Cs2Zn2AsP [C2/m] / r2SCAN-L (remark: doubtful: it includes the strain energy of another functional's geometry) / mixing enthalpy with respect to P63/mmc CsZnP and P63/mmc CsZnAs: 3.429 meV per atom